Simulation summary

- C1 Si3 in P-3m1, neutral Si vacancy (next to 4 Si), 32-atom host supercell: HSE06 hybrid DFT DOS near E_F (about ±0.4 eV) 0.133 states/eV per atom